First-principles data

Calculations on Ru2AgGa4 (I4/mmm) with PBEsol (remark: without LO-TO splitting) yield a highest-frequency Γ mode without LO–TO splitting of 256 cm^-1.

With PBEsol, we obtain for Ru2Ni (P-3m1) (+2.4% isotropic strain within the (0001) plane) a ρ_ph(300 K) in the ab plane of 17.60 μΩ cm, a 300 K lattice-scattering resistivity along c of 29.13 μΩ cm, an electron-phonon mass enhancement parameter λ of 0.854 and an electron mean free path at 300 K of 2.649 nm.

Calculations on LiCa2PSe (P4/mmm) with LAK yield a volume of 26.6 A^3/atom.

Calculations on Ni2CuIn (Fm-3m) with r²SCAN yield a calculated VBM–CBM gap of 0.00 eV.

With r²SCAN, we obtain for ordered Hg0.8Zn0.2S (I-4m2) (-0.5% [100] uniaxial strain) a volume of 24.6 A^3/atom.

With MS1, we obtain for Nb3CrC4 (Pm-3m) (+2% isotropic strain within the (001) plane) a net magnetization of 0.29 μB per atom.

Calculations on wurtzite beryllium oxide (P63mc) (-2% isotropic strain within the (10-10) plane) with r²SCAN (remark: without LO-TO splitting) yield a highest-frequency Γ mode without LO–TO splitting of 910 cm^-1. Measurements on unstrained BeO (bromellite, P63mc) find a highest zone-centre phonon of 1097 cm⁻¹ (Raman).

Calculations on Zr2TiS3H3Cl3 (Cm) with r2SCAN+D3(BJ) yield a Cl-site bond length averaged over the 6 nearest neighbours of 2.626 Å.

With r2SCAN+D3(BJ), we obtain for SbAs3O4F4 (P1) an electron band mass of 1.37 m0.

Calculations on α-SnSe (Pnma) (+1.6% uniaxial strain along [100], other dimensions held) with HSE06 yield a calculated E_g (direct) of 1.388 eV. When unstrained SnSe (Pnma) is measured, the smallest direct gap is 1.3 eV (bulk).

With r²SCAN, we obtain for W5Ag (Cmmm) (+1% isotropic strain within the (001) plane) a density of states N(E) averaged over approximately E_F ± 0.2 eV of 0.817 states/eV per atom, a strain energy per atom of 4.603 meV per atom and a mean biaxial stress (tension positive) of 4.331 GPa.

With PBE0-1/3, we obtain for ordered Ga0.25Al0.75Sb0.75As0.25 (Pmm2) (-1.5% isotropic strain within the (100) plane) a calculated E_g (direct) of 2.277 eV, a strain energy per atom of 5.238 meV per atom and a mean biaxial stress (tension positive) of -2.070 GPa.